First-principles data

NaLaOSe(11-20) slab [R3m, rhombohedral], 12.0 Å slab / r2SCAN / VBM depth below vacuum: 4.26 eV
BiSb₃Te₆(010) slab [Cm, monoclinic], 4.3 Å slab / PBEsol / VBM depth below vacuum: 4.75 eV
zinc-blende SiGe [F-43m], (110) surface, 15.9 Å film, hydrogen-capped / PBE0@PBE / VBM depth below vacuum: 5.17 eV
ordered Hg₀.₅Zn₀.₅F₂(100) slab [Cmmm, orthorhombic], 7.0 Å slab / PBEsol+D3(BJ) / VBM depth below vacuum: 8.23 eV